DFT results

ZB gallium arsenide, Ga-vacancy pair (GaAs–VAs), charge +2, spin 1/2, about Cs symmetry, nucleus: As with 4 Ga at 2.43 to 2.46 Å, 4.02 Å from the atom with the most spin, mean of 2 alike | r2SCAN on HSE06 geometries (remark: probably depends on the cell's size; the isotropic part lacks core polarization; in a test radical the isotropic part was over 25% off the all-electron value) | Fermi contact hyperfine constant of ⁷⁵As: 8.89 MHz | ⁷⁵As dipolar hyperfine coupling A_dip (A∥ = A_iso + 2A_dip): 9.53 MHz